Computed values

compound & symmetry & case & functional & remark & result \\
\hline
orthorhombic TiSi2 & #63 & Au solute, rich limits set by the pure elements or spontaneous vacancies, ignoring other compounds & optB86b-vdW on r2SCAN geometries & the same calculation in r2SCAN missed its lab check & equilibrium activation energy for diffusion by the Si vacancy mechanism, relative to its most stable site (Ti-rich limit) 1.10 eV; equilibrium activation energy for diffusion by the Si vacancy mechanism, relative to its most stable site (Si-rich limit) 1.95 eV \\
NbSi2 & P6222 & dissolved Rh, rich limits set by the pure elements or spontaneous vacancies, ignoring other compounds & PBEsol on r2SCAN geometries & the same calculation in r2SCAN missed its lab check & equilibrium activation energy for diffusion by the Si vacancy mechanism, relative to its most stable site (Nb-rich limit) 2.30 eV; equilibrium activation energy for diffusion by the Si vacancy mechanism, relative to its most stable site (Si-rich limit) 5.64 eV \\
NiSi2 & Fm-3m & dissolved La, rich limits set by the pure elements or spontaneous vacancies, ignoring other compounds & PBEsol on r2SCAN geometries & the same calculation in r2SCAN missed its lab check; this route is in doubt & equilibrium activation energy for diffusion by the Si vacancy mechanism, relative to its most stable site (Ni-rich limit) -1.02 eV; equilibrium activation energy for diffusion by the Si vacancy mechanism, relative to its most stable site (Si-rich limit) -0.34 eV \\